TiMnC (#189) / r²SCAN / ε<sub>2</sub>^inter(0.5 eV) 32 / ε<sub>2</sub>^inter(0.75 eV) 22 / ε<sub>2</sub>^inter(1 eV) 22 / ε<sub>2</sub>^inter(1.25 eV) 16 / ε<sub>2</sub>^inter(1.5 eV) 29 / ε<sub>2</sub>^inter(2 eV) 31
Sc<sub>5</sub>Ir<sub>3</sub> (#12) / r²SCAN / DOS(E<sub>F</sub>) 0.66 per eV per atom
Mo<sub>5</sub>O<sub>12</sub>F<sub>3</sub> (#1) / r2SCAN+U / molybdenum 4d occupation number per atom 3.4 / barycentre of the filled part of the Mo 4d band referenced to the valence band edge E<sub>v</sub> -5.62 eV / oxygen 2p occupation number per atom 4.7 / barycentre of the filled part of the O 2p band referenced to the valence band edge E<sub>v</sub> -4.37 eV / fluorine 2p occupation number per atom 5.6 / barycentre of the filled part of the F 2p band referenced to the valence band edge E<sub>v</sub> -5.25 eV
Na2CuSbS3 (P21/c) / r²SCAN / EFG tensor eigenvalue V<sub>zz</sub> for Cu 7.24 ×10²¹ V/m² / η of the EFG at Cu 0.60 / magnitude of the Cu quadrupole coupling constant 38.5 MHz / highest Cu NQR frequency 20.4 MHz / EFG tensor eigenvalue V<sub>zz</sub> for Sb -25.3 ×10²¹ V/m² / η of the EFG at Sb 0.17
C<sub>5</sub>H<sub>5</sub>NO<sub>3</sub>S (#14) / r2SCAN+rVV10 / splitting of the top two valence bands 0.00 eV
K<sub>2</sub>Pd<sub>3</sub>Ag (#166) / r²SCAN / bare intraband plasma frequency ħω_p 3.53 eV / smallest eigenvalue of the unscreened plasma frequency tensor 2.41 eV / Q<sub>LSP</sub> (−ε′/ε″) at 633 nm 0.02 / solar-weighted absorptance of an optically thick sample 50 % / luminous transmittance of a 10 nm thick film 32 % / hyperbolic bandwidth 0.00 eV
K<sub>3</sub>NaZn<sub>2</sub>F<sub>8</sub> (#164) / r2SCAN shifted to the HSE06 gap / n<sub>∞</sub> 1.39 / electronic contribution to the dielectric constant 1.94 / refractive index at 589 nm 1.40 / long-wavelength birefringence 0.020 / refractive-index anisotropy at 589 nm 0.021 / Abbe coefficient 91
C<sub>9</sub>H<sub>10</sub>ClNO<sub>2</sub> (#2) / r2SCAN+rVV10 / enthalpy of formation -0.32 eV per atom
Sc<sub>3</sub>Ge<sub>5</sub> (#43) / r²SCAN / abs. cross section per particle volume (small sphere in water, 400–700 nm) 12 μm²/μm³ / abs. cross section per particle volume (small sphere in water, 700–1350 nm) 4.3 μm²/μm³
CoFeF<sub>4</sub> (#30) / r2SCAN+U / E(VB) − E(VB−1) in the spin channel of the valence-band maximum 1.12 eV
Rb<sub>2</sub>MnCr<sub>2</sub>Se<sub>6</sub> (#12) / r2SCAN+rVV10 / μ_0M_s 0.37 T
MnAgAu<sub>4</sub> (#123) / r²SCAN / net spin moment 0.00 μB per atom
Na<sub>4</sub>OBr<sub>2</sub> (#139) / r²SCAN / average Bader volume per Na atom 9.6 Å^3 / average Bader volume per O atom 21.0 Å^3 / average Bader volume per Br atom 45.0 Å^3
Ba<sub>4</sub>Ag<sub>2</sub>Au<sub>5</sub> (#10) / r²SCAN / L* (CIELAB colour) 73 / CIE a* -2 / CIELAB b* 5 / C* (CIELAB color) 5
K<sub>2</sub>UZr<sub>2</sub>Te<sub>6</sub> (#12) / r2SCAN+rVV10 / enthalpy of formation -1.16 eV per atom
Ti5Mn4Cu (P4/mmm) / r²SCAN / enthalpy of formation -0.12 eV per atom
Rb<sub>2</sub>OsCl<sub>4</sub>F<sub>2</sub> (#139) / r2SCAN+rVV10 / average spin moment per Os atom including induced moments 2 μB
Y3Pd2Ga4 (C2/m) / r²SCAN / average Bader volume per Y atom 15.7 Å^3 / average Bader volume per Pd atom 24.9 Å^3 / average Bader volume per Ga atom 20.9 Å^3
TmMn12 (I-4m2) / r²SCAN / volume 15.7 Å^3/atom
Ba3Y2MoO9 (P-3m1) / r²SCAN / splitting of the top two valence bands 0.02 eV
Ba<sub>4</sub>RhAsI<sub>2</sub> (#10) / r2SCAN+rVV10 / volume 39.1 Å^3/atom
CeNCl (#129) / r²SCAN / splitting of the top two valence bands 0.28 eV
EuZn (Pm-3m) / r²SCAN / DOS(E<sub>F</sub>) 0.72 per eV per atom
HgNiF<sub>2</sub> (#43) / HSE / calculated direct gap E<sub>g</sub>^dir 1.62 eV / calculated electronic band gap E<sub>g</sub> with SOC included 1.37 eV
HfPt8Cu2 (C2/m) / r²SCAN / magnitude of the Cu quadrupole coupling constant 5.03 MHz / highest Cu NQR frequency 2.77 MHz
Sr<sub>3</sub>TiMo<sub>2</sub>O<sub>9</sub> (#5) / r2SCAN+U / max. atomic-sphere spin moment m<sub>s</sub> 1.00 μB / energy by which the best altermagnetic configuration is favored over the best non-altermagnetic one -75 meV per magnetic atom
HfNiZnAl (#216) / r²SCAN / L* (CIELAB colour) 71 / CIE a* 6 / CIELAB b* 1 / C* (CIELAB color) 6
YNi<sub>2</sub>In<sub>5</sub> (#71) / r²SCAN / L* (CIELAB colour) 80 / CIE a* 2 / CIELAB b* -1 / C* (CIELAB color) 2
K2Li(NH2)3 (P42/m) / r2SCAN with spin–orbit coupling / valence-band spin splitting Δ<sub>v</sub> 0.00 meV / spin-splitting coefficient α<sub>VB</sub> 0.00 eV Å / spin splitting of the conduction band 0.00 meV / conduction-band spin-splitting constant α 0.00 eV Å
Nb<sub>2</sub>Mn<sub>3</sub>Co (#166) / r²SCAN / volume 14.0 Å^3/atom
Y<sub>4</sub>MgRu<sub>2</sub>Cu (#166) / r²SCAN / average Bader volume per Y atom 16.4 Å^3 / average Bader volume per Mg atom 9.6 Å^3 / average Bader volume per Ru atom 36.0 Å^3 / average Bader volume per Cu atom 22.1 Å^3
K<sub>2</sub>PuBr<sub>4</sub>Cl<sub>2</sub> (#12) / r2SCAN+rVV10 / d<sub>NN</sub>(Pu–Cl) 2.58 Å / d<sub>NN</sub>(Pu–Br) 2.75 Å / d<sub>NN</sub>(K–Cl) 3.11 Å